DFT results

Q: What does HSE06 (partly with r²SCAN force constants) + T-matrix and Boltzmann transport give for Mn at a substitutional site in Si (charge q = 0, 2S = 3, n_def = 1×10²⁰ cm⁻³) (remark: the same calculation in r2SCAN missed its lab check; leaves out scattering by the defect's spin or reorientation; rough, as its electronic state depends on the k-points)?
A: The κL (300 K, defect mass perturbation only) is 133 W m-1 K-1 and the phonon thermal conductivity at 300 K with defect-induced force-constant changes but no mass difference is 47.5 W m-1 K-1.

Task: estimate the r²SCAN + T-matrix and Boltzmann transport result for substitutional Ta on the Al site in corundum (Al2O3) (defects of charge +2 at 1×10²⁰ cm⁻³, no scattering by free electrons or holes, mean over crystal directions) (remark: this method missed its lab check on dopants that give free carriers; the defect's scattering is probably a little low; may not be converged in the phonon mesh).
Answer: phonon thermal conductivity at 300 K with defect-induced force-constant changes but no mass difference 33.0 W m-1 K-1